{"formula": "gaseous SiF3(StBu)", "case": "name: (tert-butanethiolato)trifluorosilane", "xc": "G0W0@ωB97X-D3(BJ)//ωB97X-D3(BJ)", "remark": "not checked against measurements", "ionisation energy of occupied level 18, counted from the highest, degenerate levels grouped [eV]": 22.6, "ionisation energy of occupied level 19, counted from the highest, degenerate levels grouped [eV]": 23.0, "ionisation energy of occupied level 20, counted from the highest, degenerate levels grouped [eV]": 26.4, "ionisation energy of occupied level 21, counted from the highest, degenerate levels grouped [eV]": 37.6, "ionisation energy of occupied level 22, counted from the highest, degenerate levels grouped [eV]": 38.4}
{"formula": "indium zinc oxide (amorphous, 1 In per 5 Zn)", "case": "Zn atom (bonded to 4 O at 1.92 to 2.17 Å), defect-free, melt-quenched sample 4", "xc": "HSE06 on r2SCAN geometries", "remark": "such values missed their lab check; a learned potential made the glass", "⁶⁷Zn quadrupolar coupling constant C_Q [MHz]": 33.3}
{"formula": "initially bare rutile GeO2(110), after adsorbing 8.4 HF per nm²", "case": "1.07 nm² cell", "xc": "r2SCAN+rVV10", "remark": "from a provisional projection; sensitive to the slab's thickness", "back-bond strength as mean ICOHP before modification, Ge–O bonds that stay intact at surface Ge bonding to 1 added F [eV]": -6.25, "mean ICOHP of the intact Ge–O back bonds after modification, for surface Ge bonded to 1 added F [eV]": -5.67}
{"formula": "monoclinic ZrO2", "sg": "P21/c", "case": "La at the Zr position paired with interstitial H, charge -1, spin 1/2, about C1 symmetry, nucleus: Zr with 7 O at 2.14 to 2.23 Å and 1 H at 2.37 Å, with the most spin", "xc": "DD-PBE0 on HSE06 geometries", "remark": "not checked against measurements; this charge is never the stable one", "⁹¹Zr quadrupole coupling constant CQ [MHz]": -21.2}
{"formula": "CF(ads) → C(ads) + F(ads) on Ru(0001) covered with 3.9 C atoms nm⁻²", "case": "supercell area of 1.02 nm²", "xc": "r2SCAN+rVV10//rev-vdW-DF2", "remark": "the same calculation in rev-vdW-DF2 missed its lab check on clean surfaces' barriers; the layer rearranges into a higher form than its reference, and a lower one may exist; the search may have missed a lower arrangement of the layer", "ETS − EIS, with the adsorbed reactant as initial state [eV]": 1.35, "reverse activation barrier from the separately adsorbed products [eV]": 1.20, "TS energy shift, covered minus clean surface, gas-referenced [eV]": 0.93}
{"formula": "ScAl7N8", "sg": "Cm", "case": "interstitial Mo, an ordered alloy, in the growth that favours it most, with chemical potentials relative to the elements of 0 eV for Mo", "xc": "r2SCAN with HSE06 band edges", "remark": "a lower state may be missing; not checked against measurements", "E_form at the VBM (q = -1) [eV]": 13.66, "E_form at the VBM (q = -3) [eV]": 24.08}
{"formula": "reaction Rh(acac)(cod)* → Rh(acac)* + cod* on Rh(111) precovered with 5.1 O per nm²", "case": "1.57 nm² cell, acac: acetylacetonate, cod: 1,5-cyclooctadiene", "xc": "RPBE//rev-vdW-DF2", "remark": "the barrier may be far too high, as the path may not begin at the reactant's lowest pose; only an estimate, as no saddle converged; the reactant is unbound in this method, so this means little", "ETS − EIS, with the adsorbed reactant as initial state [eV]": 2.10}
{"formula": "amorphous GeSe", "case": "reaction Ge-Se + HCl → Ge-Cl + H-Se of one molecule with one Ge-Se bond, at one 2.43 Å bond picked as typical, with the attacked Ge bonded to 2 Se and 1 Ge, and the leaving Se to 2 Ge at an angle of 104° to the bond, with the molecule beside it, before it reacts", "xc": "r2SCAN+rVV10", "remark": "a learned potential made the glass", "Ge(attacked)–Se(leaving) distance [Å]": 2.43, "internuclear distance r between the attacked germanium and the chlorine of the attacking molecule [Å]": 5.03, "Cl–H distance (Cl from the molecule, H the transferred atom) [Å]": 1.34, "Se(leaving)–H(transferred) distance [Å]": 4.91}
{"formula": "amorphous In-Ga-Zn oxide (In:Ga:Zn = 1:4:1)", "case": "O atom (bonded to 1 Ga and 2 Zn; to 2 Ga and 2 Zn without the defect; 1.75 Å from the defect) at an O vacancy (charge +2; the missing O was bonded to 2 Ga and 2 Zn; nearest metals Ga at 2.0 Å, Zn at 2.4 Å, Ga at 2.8 Å, Zn at 2.9 Å and Zn at 3.3 Å)", "xc": "r²SCAN", "remark": "such values missed their lab check; a learned potential made the glass", "C_Q (e²qQ/h) of ¹⁷O [MHz]": -5.43, "quadrupole asymmetry parameter η": 0.79}
{"formula": "cubic Y2O3", "sg": "Ia-3", "case": "Cl at the O position, charge 0, spin 1/2, about C1 symmetry, nucleus: O with 4 Y at 2.21 to 2.28 Å, 4.18 Å from the atom with the most spin", "xc": "DD-PBE0 on HSE06 geometries", "Fermi contact hyperfine coupling a_iso of ¹⁷O [MHz]": -14.9, "A_dip(¹⁷O) (A∥ = A_iso + 2A_dip) [MHz]": -3.80, "¹⁷O NQCC [MHz]": -0.92, "atomic spin population (Voronoi partitioning) [electrons]": 0.068}
{"formula": "the gas-phase dissociation Fe(dmbd)(CO)3⁻ (rearranged) → Fe(CO)3⁻ + dmbd", "case": "dmbd: 2,3-dimethylbutadiene", "xc": "ωB97M-V//ωB97X-D3(BJ)", "remark": "not checked against measurements; the double hybrid and the other functionals disagree; a ground state's spin is unsure", "0 K dissociation energy [eV]": 1.56}
{"formula": "single Au adatom at a square-microfacet (A-type) step on the Ti(0001) surface", "xc": "transition-state theory on PBEsol", "remark": "the same calculation in r2SCAN+rVV10 missed its lab check on barriers", "Γ_hop per path on the terrace at 25 °C [s⁻¹]": 6.7e+09, "Γ_hop per path on the terrace at 100 °C [s⁻¹]": 2e+10, "Γ_hop per path on the terrace at 250 °C [s⁻¹]": 7e+10}
{"formula": "Co(acac)3 adsorbed on Co/Si-terminated CoSi2(110)", "case": "acac: acetylacetonate", "xc": "rev-vdW-DF2", "longest C–O bond in the adsorbed species [Å]": 1.47}
{"formula": "F_O-doped α-Ga2O3 (R-3c) at 2.08% O-site occupancy (1.3×10^21 cm^-3)", "case": "neutral dopants arranged periodically, fixed undoped r2SCAN cell, without spin-orbit interaction", "xc": "LAK on r2SCAN geometries", "remark": "not checked against measurements", "EF − EC (undoped host with the same number of electrons in jellium) [eV]": 1.261}
{"formula": "zinc-blende GaAs", "sg": "F-43m", "case": "Sn on Ga's site next to a vacancy of Ga, net spin 2 μB at charge 0 and 1 μB at charge -1", "xc": "HSE06", "remark": "such energies were too low in their lab check", "vertical transition energy for radiative electron capture, initial charge state 0 [eV]": 0.91, "vertical photoionization energy for electron emission from charge state -1 [eV]": 1.17, "vertical optical emission energy, defect to valence band, charge -1 before capture [eV]": 0.17, "E_abs for hole photoemission to the valence band from q = 0 (vertical) [eV]": 0.44}
{"formula": "glassy Ga2O3", "case": "O atom (bonded to 3 Ga; 3.08 Å from the defect) at an O vacancy (charge +2; the missing O was bonded to 3 Ga; nearest metals Ga at 1.9 Å, Ga at 1.9 Å, Ga at 2.0 Å, Ga at 3.1 Å and Ga at 3.2 Å)", "xc": "LAK on r2SCAN geometries", "remark": "such values missed their lab check; a learned potential made the glass", "C_Q (e²qQ/h) of ¹⁷O [MHz]": 4.24}